First-principles data

crystal & space group & system & theory & result \\
\hline
ScNb$_{3}$C$_{4}$ & Cmmm & - & r²SCAN & unscreened Drude plasma frequency ħω_p 5.16 eV; smallest principal Drude plasma energy ħω_p 4.94 eV; lowest-energy plasmon 22.42 eV; solar-weighted absorptance of an optically thick sample 48 %; visible transmittance T$_{vis}$ at a film thickness of 10 nm 37 %; width of the hyperbolic frequency range 0.00 eV \\
Ce2Sb & I4/mmm & - & r2SCAN+rVV10 & product of resistivity and electron mean free path along the least favourable axis 68.3 ×10⁻¹⁶ Ω m²; charge-current spin polarization P$_{j}$ 16 % \\
Sr$_{2}$InPbP & P2$_{1}$/m & - & r2SCAN+rVV10 & d$_{NN}$(In–P) 2.48 Å; d$_{NN}$(In–Pb) 2.85 Å; d$_{NN}$(Sr–P) 2.96 Å \\
Na$_{2}$Sb$_{2}$(C$_{2}$O$_{4}$)F$_{6}$ & C2/c & - & r²SCAN & mean Bader effective charge Q$_{B}$ of Na 0.91 e; mean Bader effective charge Q$_{B}$ of Sb 2.19 e; mean Bader effective charge Q$_{B}$ of C 1.75 e; mean Bader effective charge Q$_{B}$ of O -1.26 e; mean Bader effective charge Q$_{B}$ of F -0.77 e \\
Na2V3F8 & C2/m & - & r2SCAN+U & conduction-band effective mass at 5° from the normal to the (001) plane 0.59 m_0; m$_{e}$* along b 0.60 m_0; effective mass of electrons at an angle of 5° to the crystallographic a axis 0.61 m_0 \\
ε1-Cu$_{3}$Ge & Pmmn & - & r²SCAN & unscreened plasma frequency 6.89 eV; rms band velocity at the Fermi level 9.18 ×10⁵ m/s; figure of merit ρ$_{0λ}$ 9.87 ×10⁻¹⁶ Ω m²; plasma frequency along the direction where it is lowest 6.20 eV; maximum plasma frequency 7.64 eV; ρλ along the most favorable axis 8.62 ×10⁻¹⁶ Ω m² \\
RuSe & P4/nmm & - & r2SCAN+rVV10 & reflectance at 450 nm 48 %; reflectance at 550 nm 45 %; reflectance at 633 nm 45 %; reflectance at 650 nm 44 % \\
NiTe & R$\bar{3}$m & - & r2SCAN+rVV10 & DOS at E$_{F}$ 0.68 per eV per atom \\
Tl$_{2}$MnNp$_{2}$Se$_{6}$ & C2/m & Np-237 Mossbauer data & r2SCAN+rVV10 & Np isomer shift relative to NpAl$_{2}$ -1 mm/s \\
LaCH & C2/m & - & r²SCAN & ε$_{2}$ at 3 eV excluding the intraband (Drude) term 2.2; ε$_{2}$ at 5 eV excluding the intraband (Drude) term 3.1 \\
Ca$_{6}$AsP$_{2}$Cl$_{3}$ & C2/m & - & r2SCAN+rVV10 shifted to the HSE06 gap & refractive index n (λ → ∞) 2.31; clamped-ion dielectric permittivity ε(∞) 5.34; index of refraction at 589 nm 2.58; birefringence in the long-wavelength limit 0.053; double refraction for 589 nm light 0.160; lowest photon energy with direct absorption coefficient α$_{dir}$ ≥ 1 μm⁻¹ 2.41 eV \\
Ca3AgIn2 & Cmmm & - & r²SCAN & d$_{NN}$(Ca–Ag) 3.17 Å; d$_{NN}$(Ca–In) 3.29 Å \\